Simulation summary

intermetallic Al2AgCu [P-6m2, hexagonal]
functional: DFT (r2SCAN)
density of electronic states g(E) within roughly 0.2 eV on either side of the Fermi level: 0.296 states/eV per atom
mean magnitude of the group velocity on the Fermi surface: 8.524 10⁵ m/s

gallium phosphide (GaP) [P63/mmc, hexagonal]
functional: DFT (LDA)
density of electronic states g(E) within roughly 0.2 eV on either side of the Fermi level: 0.358 states/eV per atom
relative energy vs. the sphalerite-type polymorph: 395.8 meV per atom

Hf2VCN2 [P-3m1]
functional: DFT (r2SCAN)
remark: doubtful
density of electronic states g(E) within roughly 0.2 eV on either side of the Fermi level: 0.426 states/eV per atom

GeSi5C2 [Pmm2, orthorhombic]
functional: PBE+D3
density of electronic states g(E) within roughly 0.2 eV on either side of the Fermi level: 0.085 states/eV per atom

Ga4AlAs2Sb3 [R3m, rhombohedral]
functional: vdW-DF-cx
remark: doubtful
density of electronic states g(E) within roughly 0.2 eV on either side of the Fermi level: 0.029 states/eV per atom

PtNiGeSi [Pm, monoclinic]
functional: DFT-PBEsol
density of electronic states g(E) within roughly 0.2 eV on either side of the Fermi level: 0.365 states/eV per atom

tantalum niobium nitride (Ta4Nb2N3) [Cm, monoclinic], +2% equibiaxial strain in (001), other strain components zero
functional: DFT (r2SCAN)
density of electronic states g(E) within roughly 0.2 eV on either side of the Fermi level: 0.359 states/eV per atom
elastic strain energy: 20.23 meV per atom
avg. in-plane stress (+ = tension): 11.92 GPa

ZrMoC2 [P4/mmm], +1.5% biaxial strain in the (001) plane, other dimensions held
functional: DFT (r2SCAN)
density of electronic states g(E) within roughly 0.2 eV on either side of the Fermi level: 0.427 states/eV per atom
mean magnitude of the group velocity on the Fermi surface: 6.340 10⁵ m/s
avg. in-plane stress (+ = tension): 9.661 GPa

LiHg3Ga3Bi [P4mm]
functional: r²SCAN+rVV10
density of electronic states g(E) within roughly 0.2 eV on either side of the Fermi level: 0.354 states/eV per atom

WSiC2 [P63mc], -3.6% biaxial strain in the (10-10) plane
functional: r²SCAN+rVV10
density of electronic states g(E) within roughly 0.2 eV on either side of the Fermi level: 0.407 states/eV per atom

MoCSi [I4mm, tetragonal]
functional: DFT (r2SCAN)
density of electronic states g(E) within roughly 0.2 eV on either side of the Fermi level: 0.603 states/eV per atom
mean magnitude of the group velocity on the Fermi surface: 4.664 10⁵ m/s

gold lead germanide (AuPb2Ge2) [Aea2, orthorhombic]
functional: DFT-PBE
density of electronic states g(E) within roughly 0.2 eV on either side of the Fermi level: 0.450 states/eV per atom

Na5PF2 [P4/mmm, tetragonal], P = 6 GPa
functional: PBE+D4
remark: doubtful
density of electronic states g(E) within roughly 0.2 eV on either side of the Fermi level: 0.091 states/eV per atom

NiRhAl2 [P4/mmm]
functional: DFT-PBEsol
density of electronic states g(E) within roughly 0.2 eV on either side of the Fermi level: 0.414 states/eV per atom
mean magnitude of the group velocity on the Fermi surface: 4.836 10⁵ m/s
Hill-averaged shear modulus G_H: 85.83 GPa
polycrystalline Young's modulus (Hill): 223.9 GPa
single-crystal elastic constant C11: 265.6 GPa
single-crystal elastic constant C12: 146.3 GPa

MoAg [Cmmm], +1.6% biaxial strain in the (001) plane
functional: DFT-PBE
density of electronic states g(E) within roughly 0.2 eV on either side of the Fermi level: 0.695 states/eV per atom
mean magnitude of the group velocity on the Fermi surface: 5.714 10⁵ m/s

GeSi3C3Sn [P3m1, trigonal]
functional: GFN1-xTB (tight binding)
density of electronic states g(E) within roughly 0.2 eV on either side of the Fermi level: 0.344 states/eV per atom
single-crystal elastic constant C11: 270.7 GPa
single-crystal elastic constant C12: 120.3 GPa
single-crystal elastic constant C13: 28.87 GPa
single-crystal elastic constant C33: 96.56 GPa
single-crystal elastic constant C44: -81.99 GPa